Calculated properties

## Co3Pt2 (P-3m1), -0.75% biaxial strain in the (0001) plane
MACE-MPA-0 (machine-learned potential) results
ΔE vs. the undeformed cell: 2.114 meV/atom
average in-plane normal stress (+ tensile, − compressive): -3.489 GPa

## Ni$_{3}$Co (P6$_{3}$/mmc, No. 194), (0001) in-plane biaxial strain of -2.4%
PET-OMat-S (machine-learned potential) results
ΔE vs. the undeformed cell: 17.11 meV/atom
average in-plane normal stress (+ tensile, − compressive): -11.21 GPa

## SnPt$_{2}$O$_{6}$ (C2/m, No. 12), +1.5% [001]/[010] shear strain
r2SCAN+D3(BJ) results
ΔE vs. the undeformed cell: 0.551 meV/atom
σ$_{shear}$: 0.964 GPa

## monoclinic copper germanium sulphide, (100) in-plane biaxial strain of -2%
SevenNet-0 (machine-learned potential) results
ΔE vs. the undeformed cell: 5.594 meV/atom
average in-plane normal stress (+ tensile, − compressive): -2.381 GPa

## C14H4S12 (P-1), +1.2% biaxial strain in the (010) plane
rVV10 results
ΔE vs. the undeformed cell: 0.478 meV/atom
average in-plane normal stress (+ tensile, − compressive): 0.369 GPa

## BaSrZr$_{2}$O$_{6}$ (Imm2, No. 44), uniaxial strain ε = +1% along [100]
DFT (PBEsol) results
ΔE vs. the undeformed cell: 0.892 meV/atom
uniaxial normal stress (compression negative): 2.212 GPa

## yttrium pentaphosphide (P2$_{1}$/m, No. 11), uniaxial strain ε = +1% along [100]
r2SCAN meta-GGA results
ΔE vs. the undeformed cell: 0.576 meV/atom
uniaxial normal stress (compression negative): 0.967 GPa

## Cu2CdGeSe2Te2 (C2), -2.4% biaxial strain in the (010) plane, other dimensions held
GAM results
ΔE vs. the undeformed cell: 9.897 meV/atom
average in-plane normal stress (+ tensile, − compressive): -2.248 GPa

## SrPbCu$_{4}$O$_{6}$ (C2/m, No. 12), uniaxial strain ε = -4.5% along [100]
SevenNet-0 (machine-learned potential) results
ΔE vs. the undeformed cell: 15.59 meV/atom
uniaxial normal stress (compression negative): -8.231 GPa

## PuRh$_{3}$ (Pm$\bar{3}$m, No. 221), (111) in-plane biaxial strain of +1.2%
PET-OMat-S (machine-learned potential) results
ΔE vs. the undeformed cell: 4.251 meV/atom
average in-plane normal stress (+ tensile, − compressive): 3.370 GPa

## GaAl$_{3}$As$_{2}$P$_{2}$ (Pm, No. 6), uniaxial [010] strain of -4.5%, laterally clamped
r2SCAN meta-GGA results
ΔE vs. the undeformed cell: 23.04 meV/atom
uniaxial normal stress (compression negative): -7.842 GPa

## vanadium digermanide (P6$_{2}$22, No. 180), (0001) in-plane biaxial strain of +2%
r2SCAN meta-GGA results
ΔE vs. the undeformed cell: 10.21 meV/atom
average in-plane normal stress (+ tensile, − compressive): 5.715 GPa

## rhombohedral LaCuO$_{3}$, (0001) in-plane biaxial strain of -0.5%
MACE-MPA-0 (machine-learned potential) results
ΔE vs. the undeformed cell: 0.477 meV/atom
average in-plane normal stress (+ tensile, − compressive): -1.295 GPa

## BaCu$_{2}$O$_{2}$ (I4$_{1}$/amd, No. 141), (001) in-plane biaxial strain of +2%
CHGNet 0.3.0 (machine-learned potential) results
ΔE vs. the undeformed cell: 3.320 meV/atom
average in-plane normal stress (+ tensile, − compressive): 1.497 GPa

## GeSn11 (P31m), +3% shear strain between [0001] and [1-100]
GFN1-xTB (tight binding) results
ΔE vs. the undeformed cell: 1.600 meV/atom
σ$_{shear}$: 0.504 GPa

## Mg$_{2}$Sc$_{6}$O (Fm$\bar{3}$m, No. 225), (110) in-plane biaxial strain of -1.5%
PET-OMat-S (machine-learned potential) results
ΔE vs. the undeformed cell: 3.890 meV/atom
average in-plane normal stress (+ tensile, − compressive): -1.981 GPa